Calculated properties

1. amorphous Si₃N₄ film surface with NH₂ and NH site densities of 4.3 and 4.3 nm⁻², respectively, reaction RuO4 → RuO4* (in which the surface's Si-N bond parts) at a full inhibitor layer of trichloro(propyl)silane (bound by Si(nPr)Cl3 + H* → SiC3H7Cl2* + HCl; 2.6 per nm²), less one molecule per cell,, 1.16 nm² surface unit cell, gas-phase pressure of 10 Pa: transition-state theory on r2SCAN+rVV10 (remark: not checked against measurements; a structure isn't fully relaxed; from a constrained structure, not a true saddle; its edge-sharing tetrahedra may be unusually reactive; its electronic state is in doubt; one patch of a glass that a learned potential made; the final products' energy is unknown; the slab has a lower form; with estimated vibrations) log10 of the net rate per site in s⁻¹ at 150 °C, for this reaction in the absence of competing ones -35.5, log10 of the net rate per site in s⁻¹ at 250 °C, for this reaction in the absence of competing ones -28.6, log10 of the net rate per site in s⁻¹ at 350 °C, for this reaction in the absence of competing ones -23.8
2. clean (110) surface of tungsten, reaction MoCl5 → MoCl5* (between the inhibitors) at a full inhibitor layer of ethanol (bound by EtOH → C2H5O* + ½ H2; 6.7 per nm²), less one molecule per cell,, 1.48 nm² surface unit cell, gas-phase pressure of 10 Pa: transition-state theory on optB88-vdW//r2SCAN+rVV10 (remark: not checked against measurements; each molecule is taken to wait as the bound ion; from a constrained structure, not a true saddle; the adsorbed precursor is ionized, so this holds only at about one per cell; the inhibitors move aside, over an unknown barrier; the reference layer relaxed to a lower form; the top may be a constrained point on the way into the layer; with estimated vibrations) log10 of the net rate per site in s⁻¹ at 250 °C, for this reaction in the absence of competing ones 3.7, log10 of the net rate per site in s⁻¹ at 400 °C, for this reaction in the absence of competing ones 4.1, log10 of the net rate per site in s⁻¹ at 550 °C, for this reaction in the absence of competing ones 4.0
3. a-Al₂O₃ (7.2 OH/nm²), reaction O-H* + GaCl3 → O-GaCl2* + HCl at a full inhibitor layer of (dimethylamino)trimethylsilane (bound by SiMe3(NMe2) + H* → SiC3H9* + C2H7N; 2.7 per nm²), 1.11 nm² surface unit cell, gas-phase pressure of 10 Pa: transition-state theory on rev-vdW-DF2//r2SCAN+rVV10 (remark: not checked against measurements; one patch of a glass that a learned potential made; the slab has a lower form; with estimated vibrations) log10 of the net rate per site in s⁻¹ at 150 °C, for this reaction in the absence of competing ones -2.0, log10 of the net rate per site in s⁻¹ at 250 °C, for this reaction in the absence of competing ones -1.8, log10 of the net rate per site in s⁻¹ at 350 °C, for this reaction in the absence of competing ones -1.6
4. clean (0001) surface of ruthenium, reaction Hf(NMe2)4 → Hf(NMe2)3* + NMe2* (Hf(NMe2)4 = tetrakis(dimethylamido)hafnium) at a full inhibitor layer of chlorotrimethylsilane (bound by SiMe3Cl → SiC3H8Cl* + ½ H2; 1.9 per nm²), 1.57 nm² surface unit cell, gas-phase pressure of 10 Pa: transition-state theory on rev-vdW-DF2//r2SCAN+rVV10 (remark: not checked against measurements; an unconfirmed saddle; other bonds change too; the inhibitors move aside, over an unknown barrier; the product can fall back, so it assumes a further step that takes 1 s; with estimated vibrations) log10 of the net rate per site in s⁻¹ at 150 °C, for this reaction in the absence of competing ones 2.0, log10 of the net rate per site in s⁻¹ at 250 °C, for this reaction in the absence of competing ones -2.2, log10 of the net rate per site in s⁻¹ at 350 °C, for this reaction in the absence of competing ones -5.0
5. clean (111) surface of copper, reaction [C4H9S]* + Hf(NO3)4 → NO3* + [C4H9S]Hf(NO3)3 at a full inhibitor layer of butanethiol (bound by BuSH → C4H9S* + ½ H2; 6.1 per nm²), 1.48 nm² surface unit cell, gas-phase pressure of 10 Pa: transition-state theory on r2SCAN+rVV10 (remark: not checked against measurements; a surface atom is drawn up, over an unknown barrier; an inhibitor lifts off the surface, over an unknown barrier; from a constrained structure, not a true saddle; includes a rearrangement of the surface; the final products' energy is unknown; the top may be a constrained point on the way into the layer; with estimated vibrations) log10 of the net rate per site in s⁻¹ at 150 °C, for this reaction in the absence of competing ones -30.4, log10 of the net rate per site in s⁻¹ at 250 °C, for this reaction in the absence of competing ones -24.8, log10 of the net rate per site in s⁻¹ at 350 °C, for this reaction in the absence of competing ones -20.9
6. methylated amorphous SiO2 (a model of SiOCH), with 2.8 Si-CH3 and 1.4 OH per nm², reaction RuCpEt(CO)2 → Ru(C5H5)Et(CO)* + CO (RuCpEt(CO)2 = dicarbonyl(cyclopentadienyl)(ethyl)ruthenium), 1.45 nm² cell, gas at 10 Pa: transition-state theory on rev-vdW-DF2//r2SCAN+rVV10 (remark: this method missed its lab check on sticking probabilities; one patch of a glass that a learned potential made; the slab may have a lower form; with estimated vibrations) log10 of the net rate per site in s⁻¹ at 150 °C, for this reaction in the absence of competing ones -18.9, log10 of the net rate per site in s⁻¹ at 250 °C, for this reaction in the absence of competing ones -15.4, log10 of the net rate per site in s⁻¹ at 350 °C, for this reaction in the absence of competing ones -13.1, log10 of the net rate per site in s⁻¹ at 450 °C, for this reaction in the absence of competing ones -11.5
7. bare TiN(100) slab, reaction Ru(EtCp)2 → C14H17Ru* + H* (by C-H scission, on the surface's metal atoms; Ru(EtCp)2 = bis(ethylcyclopentadienyl)ruthenium) at a full inhibitor layer of butylamine (bound by BuNH2 → C4H10N* + ½ H2; 5.6 per nm²), 1.78 nm² surface unit cell, gas-phase pressure of 10 Pa: transition-state theory on rev-vdW-DF2//r2SCAN+rVV10 (remark: not checked against measurements; a higher saddle may lie on the way; assumes that the H is carried off; from a constrained structure, not a true saddle; its electronic state is in doubt; other bonds change too; with estimated vibrations) log10 of the net rate per site in s⁻¹ at 150 °C, for this reaction in the absence of competing ones -29.9, log10 of the net rate per site in s⁻¹ at 250 °C, for this reaction in the absence of competing ones -24.4, log10 of the net rate per site in s⁻¹ at 350 °C, for this reaction in the absence of competing ones -20.6
8. a-HfO₂ (6.7 OH/nm²), reaction O-H* + WF6 → O-WF5* + HF, 1.19 nm² surface unit cell, gas-phase pressure of 10 Pa: transition-state theory on optB88-vdW//r2SCAN+rVV10 (remark: r2SCAN+rVV10 missed its lab check on sticking probabilities; a higher saddle may lie on the way; a lower path may exist; includes a rearrangement of the surface; one patch of a glass that a learned potential made) log10 of the net rate per site in s⁻¹ at 150 °C, for this reaction in the absence of competing ones 1.0, log10 of the net rate per site in s⁻¹ at 250 °C, for this reaction in the absence of competing ones 3.2, log10 of the net rate per site in s⁻¹ at 350 °C, for this reaction in the absence of competing ones 4.0, log10 of the net rate per site in s⁻¹ at 450 °C, for this reaction in the absence of competing ones 4.0